Q: What does r²SCAN+rVV10//rev-vdW-DF2 give for HCOO on Mo(321) at an initial Cp coverage of 2.4 nm⁻² (1.67 nm² cell) (remark: the same calculation in rev-vdW-DF2 missed its lab check on clean surfaces; the layer has a lower arrangement that the search missed; the clean surface's cell may differ in width)?
A: The change in adsorbate binding energy from the clean surface (positive = weakened, negative = strengthened) is 0.07 eV.